Q: What does PBEsol on HSE06 geometries give for iron replacing gallium paired with silicon replacing gallium in GaN (charge +1, spin 5/2, about C1 symmetry, nucleus: Ga with 4 N at 1.95 Å, 3.2 Å from the atom with the most spin) (remark: the isotropic part lacks core polarization)?
A: The ⁶⁹Ga isotropic hyperfine coupling is 10.4 MHz and the dipolar hyperfine coupling T(⁶⁹Ga) (A∥ = A_iso + 2T) is 1.32 MHz.